First-principles data

r2SCAN+rVV10 gives glassy (Al₂O₃)₀.₇₈₆(TiO₂)₀.₂₁₄ (remark: a learned potential made the glass) a c_v (harmonic, 100 K) of 0.216 J/g·K, a c_v (harmonic, 150 K) of 0.388 J/g·K, a c_v (harmonic, 200 K) of 0.540 J/g·K, a c_v (harmonic, 250 K) of 0.665 J/g·K, a c_v (harmonic, 300 K) of 0.763 J/g·K and a c_v (harmonic, 400 K) of 0.899 J/g·K. r2SCAN+rVV10 predicts that glassy (In₂O₃)₀.₄₃₉(SiO₂)₀.₄₀₃(SnO₂)₀.₁₅₈ (remark: a learned potential made the glass) has a c_v (harmonic, 100 K) of 0.179 J/g·K, a c_v (harmonic, 150 K) of 0.261 J/g·K, a c_v (harmonic, 200 K) of 0.326 J/g·K, a c_v (harmonic, 250 K) of 0.375 J/g·K, a c_v (harmonic, 300 K) of 0.413 J/g·K and a c_v (harmonic, 400 K) of 0.464 J/g·K. r2SCAN+rVV10 predicts that glassy (ZrO₂)₀.₅₈₈(HfO₂)₀.₂₈₂(La₂O₃)₀.₁₃ (remark: a learned potential made the glass) has a c_v (harmonic, 500 K) of 0.422 J/g·K and a c_v (harmonic, 600 K) of 0.434 J/g·K. r2SCAN+rVV10 predicts that glassy (In₂O₃)₀.₄₂₁(Al₂O₃)₀.₁₆₇(ZnO)₀.₂₅₄(SnO₂)₀.₁₅₉ (remark: a learned potential made the glass) has a c_v (harmonic, 100 K) of 0.178 J/g·K, a c_v (harmonic, 150 K) of 0.263 J/g·K, a c_v (harmonic, 200 K) of 0.330 J/g·K, a c_v (harmonic, 250 K) of 0.380 J/g·K, a c_v (harmonic, 300 K) of 0.417 J/g·K and a c_v (harmonic, 400 K) of 0.464 J/g·K. r2SCAN predicts that non-crystalline Co₇₃Fe₁₅B₁₂ (remark: a learned potential made the glass) has a c_v (harmonic, 100 K) of 0.231 J/g·K, a c_v (harmonic, 150 K) of 0.320 J/g·K, a c_v (harmonic, 200 K) of 0.371 J/g·K, a c_v (harmonic, 250 K) of 0.401 J/g·K, a c_v (harmonic, 300 K) of 0.420 J/g·K and a c_v (harmonic, 400 K) of 0.441 J/g·K. r2SCAN+rVV10 predicts that amorphous As29Ge22Sb10Te39 (remark: a learned potential made the glass) has a c_v (harmonic, 500 K) of 0.247 J/g·K and a c_v (harmonic, 600 K) of 0.248 J/g·K. r2SCAN predicts that non-crystalline Fe₅₃Co₁₄B₃₃ (remark: a learned potential made the glass) has a c_v (harmonic, 100 K) of 0.226 J/g·K, a c_v (harmonic, 150 K) of 0.335 J/g·K, a c_v (harmonic, 200 K) of 0.408 J/g·K, a c_v (harmonic, 250 K) of 0.457 J/g·K, a c_v (harmonic, 300 K) of 0.491 J/g·K and a c_v (harmonic, 400 K) of 0.532 J/g·K. r2SCAN+rVV10 gives glassy (HfO₂)₀.₆₂(ZrO₂)₀.₃₈ (remark: a learned potential made the glass) a c_v (harmonic, 100 K) of 0.131 J/g·K, a c_v (harmonic, 150 K) of 0.199 J/g·K, a c_v (harmonic, 200 K) of 0.252 J/g·K, a c_v (harmonic, 250 K) of 0.292 J/g·K, a c_v (harmonic, 300 K) of 0.320 J/g·K and a c_v (harmonic, 400 K) of 0.357 J/g·K. r2SCAN+rVV10 gives glassy (In₂O₃)₀.₆₂₆(ZnO)₀.₃₇₄ (remark: a learned potential made the glass) a c_v (harmonic, 500 K) of 0.434 J/g·K and a c_v (harmonic, 600 K) of 0.445 J/g·K. r2SCAN+rVV10 predicts that glassy Si₈₂H₁₈ (mass density 2.229 g cm⁻³) (remark: a learned potential made the glass) has a c_v (harmonic, 100 K) of 0.304 J/g·K, a c_v (harmonic, 150 K) of 0.473 J/g·K, a c_v (harmonic, 200 K) of 0.608 J/g·K, a c_v (harmonic, 250 K) of 0.706 J/g·K, a c_v (harmonic, 300 K) of 0.777 J/g·K and a c_v (harmonic, 400 K) of 0.865 J/g·K. r2SCAN+rVV10 predicts that glassy (SnO₂)₀.₅₄(HfO₂)₀.₂₆(SiO₂)₀.₁₂(WO₃)₀.₀₈ (remark: a learned potential made the glass) has a c_v (harmonic, 100 K) of 0.146 J/g·K, a c_v (harmonic, 150 K) of 0.216 J/g·K, a c_v (harmonic, 200 K) of 0.272 J/g·K, a c_v (harmonic, 250 K) of 0.315 J/g·K, a c_v (harmonic, 300 K) of 0.348 J/g·K and a c_v (harmonic, 400 K) of 0.391 J/g·K. r2SCAN+rVV10 predicts that glassy C₉₁H₉ (mass density 3.464 g cm⁻³) (remark: a learned potential made the glass; the glass is under strong stress) has a c_v (harmonic, 500 K) of 1.16 J/g·K and a c_v (harmonic, 600 K) of 1.37 J/g·K. r2SCAN+rVV10 predicts that glassy (Al₂O₃)₀.₆₈₁(GeO₂)₀.₂₃(B₂O₃)₀.₀₈₈ (remark: a learned potential made the glass) has a c_v (harmonic, 500 K) of 0.934 J/g·K and a c_v (harmonic, 600 K) of 0.987 J/g·K. r2SCAN+rVV10 predicts that glassy (Al₂O₃)₀.₃₁₆(GeO₂)₀.₅₂₆(ZrO₂)₀.₁₅₈ (remark: a learned potential made the glass) has a c_v (harmonic, 500 K) of 0.722 J/g·K and a c_v (harmonic, 600 K) of 0.756 J/g·K. r2SCAN+rVV10 gives glassy B₀.₅Si₀.₅O₁.₃₈₄N₀.₂₄₄ (remark: a learned potential made the glass; the cells have voids) a c_v (harmonic, 500 K) of 1.08 J/g·K and a c_v (harmonic, 600 K) of 1.16 J/g·K. r2SCAN+rVV10 predicts that glassy (B₂O₃)₀.₄₃₈(P₂O₅)₀.₂₁₅(SiO₂)₀.₃₄₇ (remark: a learned potential made the glass) has a c_v (harmonic, 500 K) of 1.07 J/g·K and a c_v (harmonic, 600 K) of 1.15 J/g·K. r2SCAN predicts that non-crystalline Fe₇₇W₈B₁₅ (remark: a learned potential made the glass) has a c_v (harmonic, 500 K) of 0.396 J/g·K and a c_v (harmonic, 600 K) of 0.402 J/g·K.